Simulation summary

crystal, space group, case, method, ionization potential [eV]
tetragonal Ag2MgSnSe4 (112) surface, I-4, "terminated by 3 Se (out of 4 Se), with Ag2MgSn beneath, from the bulk band edges", r2SCAN+rVV10, 6.11